When Rh at the Hf position (RhHf) in hafnium zirconate in Pc (net spin 1 μB at charge -4 and 0 μB at charge -5, in a metastable form at charge -5) is calculated with hybrid DFT (HSE06) (remark: it has rearranged away from the named sites; one charge is never the lowest (negative U); such energies were too low in their lab check), the vertical photoionization energy for electron emission from charge state -5 is 1.67 eV.